DFT results

Crystal	System	Functional	Remark	Result
OH adsorbed on GaN(0001), with NH2 on three in four of the top Ga atoms and NH3 on the rest	coverage 0.95 per nm², intact	r2SCAN+rVV10	not checked against measurements; the slab has an unscreened polarization field; at best metastable, as a reacted form is lower in r2SCAN+rVV10	adsorption energy (negative if bound) -0.62 eV
2×1-reconstructed Si(100) with both atoms of each dimer terminated by one H apiece	reaction Si-H* + MoCl5 → Si-Cl* + MoHCl4 at a full inhibitor layer of butylphosphonic acid (bound by BuPO3H2 + H* → PC4H10O3* + H2; 5.1 per nm²), less one molecule per cell,, 1.18 nm² surface unit cell, gas-phase pressure of 10 Pa	transition-state theory on optB88-vdW//r2SCAN+rVV10	not checked against measurements; a structure isn't fully relaxed; from a constrained structure, not a true saddle; with estimated vibrations	log10(k/s⁻¹) from the adsorbed state at 400 °C -4.9
amorphous Al2O3/amorphous InGaZnO4 heterostructure	Ga atom (bonded to 3 O at 1.83 to 1.98 Å and 1 N at 1.89 Å; bonded to the added N; 3.9 Å into the amorphous InGaZnO4 from the interface) at an O vacancy with added N (charge -1; 2.5 Å into the amorphous InGaZnO4 from the interface) in a stack	HSE06 ΔSCF	atoms' shifts narrowly missed their lab check; one small model of the interface; includes a wider rearrangement of the stack	Ga 2p core-level shift with respect to the mean binding energy in the interior of a-InGaZnO4 without the defect -0.54 eV
the gas-phase reaction InF3(PMe3) → InF3 + PMe3	-	PBE0-D3(BJ)	this method missed its lab check	bond dissociation enthalpy at 298 K 160.4 kJ/mol; reaction entropy ΔSr (298 K, 1 bar) 133 J/(mol K)